Computed values

Crystal & Space group & Case & Functional & Result \\
\hline
(100) RhLaAsF surface & P4/nmm & film 12.0 angstroms in thickness & HSE06 & calculated band gap 0.00 eV \\
Sn$_2$In$_7$Ag$_3$ & P3m1 & neutral In antisite on the Sn site (next to 3 Ag, 3 In and 6 Sn), 36-atom supercell, referenced to the pure elements & PBEsol & formation energy 0.10 eV \\